First-principles data

BaPbFeNbO₆ [Aem2, No. 39] by r2SCAN+U → bulk modulus 121 GPa
half-Heusler lanthanum platinum bismuthide [F4̄3m, No. 216] by r2SCAN meta-GGA → bulk modulus 85 GPa
TiTaO4 [Pc] by r2SCAN+U → bulk modulus 214 GPa
LuCuO₂ [Pnma, No. 62] by r2SCAN meta-GGA → bulk modulus 126 GPa
AlB₂ (aluminium diboride) [P6/mmm, No. 191] by r2SCAN meta-GGA → bulk modulus 194 GPa [experimental value: bulk modulus 170 GPa]
TiW₂Re [Pmma, No. 51] by r2SCAN meta-GGA → bulk modulus 277 GPa
SrAc₂O₄ [I4̄2d, No. 122] by r2SCAN meta-GGA → bulk modulus 97 GPa
MoB₄ (molybdenum tetraboride) [Immm, No. 71] by r2SCAN meta-GGA → bulk modulus 288 GPa
Ca₂TiO₄ [Fd3̄m, No. 227] by r2SCAN+U → bulk modulus 133 GPa
SrLaTi2O5N [Pc] by r2SCAN meta-GGA → bulk modulus 178 GPa
BaIr₂P₂ [I4/mmm, No. 139] by r2SCAN meta-GGA → bulk modulus 110 GPa
Ag2CdGeTe4 [I-4] by r2SCAN meta-GGA → bulk modulus 43 GPa